First-principles data

Q: What does AM05 give for a v_O (q = 0) center (next to 2 Zr) in tetragonal Ba2ZrSnO6 (space group P4/mmm) (30-atom supercell, referenced to the pure elements) (remark: doubtful: it includes the strain energy of another functional's geometry)?
A: The formation energy E_f is 6.4 eV.

Q: What does DFT-r2SCAN give for a v_Zr (q = 0) center in trigonal HfZrTiN3 (space group P3m1) (24-atom supercell, referenced to the pure elements)?
A: The formation energy E_f is 2.4 eV.

Task: estimate the DFT-PBEsol result for a v_Mo (q = 0) center in tetragonal MoGeSi (space group I4mm) (27-atom supercell, referenced to the pure elements).
Answer: formation energy E_f 3.2 eV

Q: What does DFT-PBE give for a v_Se (q = 0) center in orthorhombic HgCdSeTe (space group Pmm2) (32-atom supercell, referenced to the pure elements) (remark: doubtful)?
A: The formation energy E_f is 1.4 eV.

Task: estimate the PET-MAD-S 1.6+D3(BJ) (machine-learned potential) result for a v_Se (q = 0) center (site 3 of 3) in trigonal In2Ga2SSe3 (space group P3m1) (32-atom supercell, referenced to the pure elements).
Answer: formation energy E_f 3.5 eV

Task: estimate the DFT-r2SCAN result for a v_Zn (q = 0) center (site 1 of 2) in triclinic Hg2ZnTe3 (space group P1) (24-atom supercell, referenced to the pure elements).
Answer: formation energy E_f 2.1 eV

Task: estimate the SevenNet-0 (machine-learned potential) result for a v_O (q = 0) center in rhombohedral BiRuO3 (space group R3c) (30-atom supercell, referenced to the pure elements) (remark: doubtful: it relaxed to a cell whose proportions differ from the given one's by over 8%).
Answer: formation energy E_f 3.3 eV

Task: estimate the DFT-PBEsol result for a neutral Ti vacancy in Ti2WMoAl12 (space group I4/mmm) (32-atom cell, from the pure elements).
Answer: formation energy E_f 2.9 eV